Computed values

r²SCAN+U, at the ground state's structure run on orthorhombic CsSrBr3 [Pnma] finished: estimated depth of Ce³⁺'s 5d level below the conduction band = 1.89 eV
DFT-r2SCAN run on (110) cubic Zn16SiTe15 surface [I-43m] finished: adsorption energy of whole CH4 in r2SCAN = -0.14 eV
r²SCAN+U run on orthorhombic KBaCu3O6 [Cmcm] finished: formation energy = -1.29 eV per atom
r²SCAN+U run on La3Bi5O12 [I-43m] finished: volume = 18.3 Å³ per atom
r²SCAN+U+rVV10 run on trigonal Cr9Si2O15(CH3)2(BO3) [P-3], (0001) slab finished: ionization potential = 7.06 eV
r²SCAN+rVV10 run on orthorhombic Be6BPO4N4 [Pmn21] finished: formation energy = -2.12 eV per atom
a fit to the RPA's screening (on r²SCAN's bands) run on orthorhombic Cs2Zn3S4 [Ibam] finished: inverse range of the screening = 1.24 Å⁻¹
DFT-r2SCAN run on (30-1) monoclinic Lu12Zr11PO41N surface [Cm] finished: surface energy = 1.16 J/m²